Simulation summary

Crystal; Symmetry; Case; Theory; Remark; Result
decomposition of SiH₃CH₃* to CH₃* + SiH₃* on the Si-terminated (101̄1) facet of hexagonal-phase MoSi₂; -; -; RPBE//rev-vdW-DF2; not checked against measurements; reaction energy at infinite separation of the adsorbed species -0.42 eV
Ge; -; F–vacancy complex (Fᵢ–V(Ge)), at the measured lattice, charge 0, spin 1/2, about Cs symmetry, nucleus: Ge with 4 Ge at 2.44 to 2.46 Å, 4.03 Å from the atom with the most spin, mean of 2 alike; hybrid DFT (HSE06); "sensitive to the k-mesh; the isotropic part lacks core polarization"; "isotropic hyperfine coupling A_iso of the ⁷³Ge nucleus -17.3 MHz; ⁷³Ge anisotropic hf coupling A_aniso (A∥ = A_iso + 2A_aniso) -1.75 MHz"
a single Sn adatom on Nb(110); -; -; transition-state theory on PBEsol with r2SCAN+rVV10's prefactor; the same calculation in r2SCAN+rVV10 missed its lab check on barriers; "hopping rate per path in the easiest direction at 25 °C 3e+07 s⁻¹; hopping rate per path in the easiest direction at 100 °C 2.7e+08 s⁻¹; hopping rate per path in the easiest direction at 250 °C 3.1e+09 s⁻¹; hopping rate per path in the easiest direction at 400 °C 1.2e+10 s⁻¹"
reactant complex of the gas-phase abstraction Rh(Me-amd)(CO)2 + Cl → Rh(CH3NC(CH3)NCH2)(CO)2 + HCl; -; "doublet; Me-amd: N,N'-dimethylacetamidinate"; ωB97M-V//ωB97X-D3(BJ); not checked against measurements; H(298 K) − ΣH(free reactants, 298 K) -185.2 kJ mol⁻¹
the aqueous cleavage of the Si-Si bond of Si(SiH3)F2-SiH3 (a cluster model of silicon) by OH⁻; -; 4 further explicit waters, etchant at 1 mol/L, associative path; ωB97M-V/SMD//B3LYP-D4; this method missed its lab check; "ΔG of the reactant complex vs. separated reactants (25 °C) 17.2 kJ mol⁻¹; Gibbs energy change at 25 °C on going from the separated reactants to transition state 1 (Si-O formation accompanied by 2 H transfers) 22.9 kJ mol⁻¹; free energy ΔG of the reaction intermediate referenced to infinitely separated reactants (adduct, 25 °C) -57.0 kJ mol⁻¹; Gibbs free energy of TS2 (Si–Si cleavage and H transfer) relative to the separated reactants at 25 °C -14.7 kJ mol⁻¹; Gibbs energy ΔG of the post-reactive complex relative to the reactants at infinite separation (25 °C) -174.5 kJ mol⁻¹"
a-Al₂O₃ on a-In₃GaZn₂O₈; -; "Ga atom (bonded to 5 O at 1.84 to 2.11 Å; 3.0 Å from the defect's centre; at the interface) at an O vacancy with added N (charge +3; spin moment 2 μB; 1.1 Å into the amorphous In3GaZn2O8 from the interface) in a stack"; r2SCAN ΔSCF on HSE06 geometries; "atoms' shifts narrowly missed their lab check; one small model of the interface; the mean of any spin-split line; includes a wider rearrangement of the stack; atoms move off their sites"; ΔEB(Ga 2p) referenced to the average line position inside the a-In₃GaZn₂O₈ layer without the defect 1.16 eV
H interstitial near the HfSiO₄–Si(001) interface; -; 0.2 Å into the amorphous HfSiO4 from interface 2, the lower (001) face of Si against HfSiO4, bonded to 2 Si at charge +1, bonded to 1 Si at charge -1; hybrid DFT (HSE06); "one site in one model; shallow levels aren't counted"; "charge state of lowest formation energy with EF at the silicon valence band edge 1 e; defect charge state with the Fermi level at the Si conduction band edge -1 e"
amorphous indium-zinc oxide (5:1 In:Zn); -; "Zn atom (bonded to 5 O; 2.88 Å from the defect) at an O vacancy (charge 0; the missing O was bonded to 3 In; nearest metals In at 1.5 Å, In at 1.9 Å, In at 2.7 Å, In at 2.8 Å and Zn at 2.9 Å)"; DFT (r2SCAN); "such values missed their lab check; a learned potential made the glass"; "C_Q(⁶⁷Zn) 17.4 MHz; quadrupolar asymmetry 0.81"
alpha-AlF₃; R3̄c, rhombohedral; vanadium substitutional on Al; DFT (r2SCAN); -; "unpaired electron count at charge +2 0.0; unpaired electron count at charge +1 1; unpaired electron count at charge 0 2; unpaired electron count at charge -1 3; local magnetic moment on the V atom in charge state +1, within its PAW sphere 0.96 μB; local magnetic moment on the V atom in charge state 0, within its PAW sphere 1.85 μB"
reaction Hf(HCl)Cp(NH)Cl2* → HfCp(NH)Cl2* + HCl* on Hf/N-terminated HfN(100); -; -; r2SCAN+rVV10//rev-vdW-DF2; "the same calculation in rev-vdW-DF2 missed its lab check; an adsorbate's ring lies on the surface, and has nearly left its metal; the barrier may be far too high, as the path may not begin at the reactant's lowest pose; only an estimate, as no saddle converged; a reactant or product has no intact minimum"; forward barrier Ea,fwd, referenced to the adsorbed reactant 0.54 eV
Si–H bond oxidation in SiH₃-H by aqueous H₂SO₅; -; 3 more explicit waters, c(etchant) = 1 mol/L, etchant preassembled, oxidation in one step; ωB97M-V/SMD//B3LYP-D4; this method missed its lab check; "electronic energy change on forming the reactant complex from the isolated reactants -13.2 kJ mol⁻¹; electronic energy change from the isolated reactants to the product complex -457.9 kJ mol⁻¹"
the gas-phase dissociative ionization e⁻ + Ru(allyl)I(CO) → Ru(allyl)(CO) + I⁺ + 2 e⁻; -; -; CCSD(T)//ωB97X-D3(BJ); "not checked against measurements; some of this molecule's thresholds have a large triples correction; includes a large, rough spin-orbit shift"; reaction threshold energy from thermochemistry at 0 K 13.28 eV